First-principles data

r2SCAN with semicore states gives an O atom (bonded to 2 In and 2 Zn at 2.09 to 2.18 Å) in underdense amorphous InGaZnO4 of density 5.24 g/cm³ (no defects, quench #4) (remark: such values missed their lab check; a learned potential made the glass) a ¹⁷O quadrupole coupling constant (C_Q) of 3.50 MHz.